DFT results

We ran HISS on an O vacancy with 2 N in place of 2 O beside it near the interface of monoclinic HfO2(001) on amorphous SiO2 (0.2 Å into the monoclinic HfO2 from interface 1) (remark: one site in one model; a metastable level in HSE06; the defect moves or rebonds away from this site; includes a wider rearrangement of the stack; the same calculation in HSE06 missed its lab check) and found that its (+1/0) charge transition level above the VBM of monoclinic HfO₂ is 3.13 eV, its (0/-1) charge transition level above the VBM of monoclinic HfO₂ is 6.17 eV and its (-1/-2) charge transition level above the VBM of monoclinic HfO₂ is 4.83 eV.